DFT results

1. hexagonal Y(OH)3: r2SCAN + spin-orbit coupling spin splitting ΔEVB 0.00 meV, valence-band spin-splitting coefficient α 0.00 eV Å, conduction band spin-splitting energy 0.00 meV, coefficient α of the linear-in-k spin splitting in the conduction band 0.00 eV Å
2. trigonal CeHgBr6 in P-31m: r2SCAN + spin-orbit coupling spin splitting ΔEVB 0.00 meV, valence-band spin-splitting coefficient α 0.00 eV Å, conduction band spin-splitting energy 0.00 meV, coefficient α of the linear-in-k spin splitting in the conduction band 0.00 eV Å
3. RbClF4 in C2/c: r2SCAN + spin-orbit coupling spin splitting ΔEVB 0.00 meV, valence-band spin-splitting coefficient α 0.00 eV Å, conduction band spin-splitting energy 0.00 meV, coefficient α of the linear-in-k spin splitting in the conduction band 0.00 eV Å
4. monoclinic K2ZrBr4Cl2 in C2/m: r2SCAN + spin-orbit coupling spin splitting ΔEVB 0.00 meV, valence-band spin-splitting coefficient α 0.00 eV Å, conduction band spin-splitting energy 0.00 meV, coefficient α of the linear-in-k spin splitting in the conduction band 0.00 eV Å
5. monoclinic C11H8Br3HgN3O in C2/m: r2SCAN + spin-orbit coupling spin splitting ΔEVB 0.00 meV, valence-band spin-splitting coefficient α 0.00 eV Å, conduction band spin-splitting energy 0.00 meV, coefficient α of the linear-in-k spin splitting in the conduction band 0.00 eV Å
6. monoclinic Rb2In2SnO6 in C2/m: r2SCAN + spin-orbit coupling spin splitting ΔEVB 0.00 meV, valence-band spin-splitting coefficient α 0.00 eV Å, conduction band spin-splitting energy 0.00 meV, coefficient α of the linear-in-k spin splitting in the conduction band 0.00 eV Å
7. triclinic C11H11N5O4 in P-1: r2SCAN + spin-orbit coupling spin splitting ΔEVB 0.00 meV, valence-band spin-splitting coefficient α 0.00 eV Å, conduction band spin-splitting energy 0.00 meV, coefficient α of the linear-in-k spin splitting in the conduction band 0.00 eV Å
8. FrKTe5 in Cm: r2SCAN + spin-orbit coupling spin splitting ΔEVB 1 meV, valence-band spin-splitting coefficient α 0.13 eV Å, conduction band spin-splitting energy 49 meV
9. CsZnPdF5 in Imma: r2SCAN + spin-orbit coupling spin splitting ΔEVB 0.00 meV, valence-band spin-splitting coefficient α 0.00 eV Å, conduction band spin-splitting energy 0.00 meV, coefficient α of the linear-in-k spin splitting in the conduction band 0.00 eV Å
10. triclinic Sr3Ge2B6O16 in P-1: r2SCAN + spin-orbit coupling spin splitting ΔEVB 0.00 meV, valence-band spin-splitting coefficient α 0.00 eV Å, conduction band spin-splitting energy 0.00 meV, coefficient α of the linear-in-k spin splitting in the conduction band 0.00 eV Å
11. monoclinic KTlZnCl4 in P2_1/m: r2SCAN + spin-orbit coupling spin splitting ΔEVB 0.00 meV, valence-band spin-splitting coefficient α 0.00 eV Å, conduction band spin-splitting energy 0.00 meV, coefficient α of the linear-in-k spin splitting in the conduction band 0.00 eV Å
12. monoclinic Cs2KYCl6 in P2_1/c: r2SCAN + spin-orbit coupling spin splitting ΔEVB 0.00 meV, valence-band spin-splitting coefficient α 0.00 eV Å, conduction band spin-splitting energy 0.00 meV, coefficient α of the linear-in-k spin splitting in the conduction band 0.00 eV Å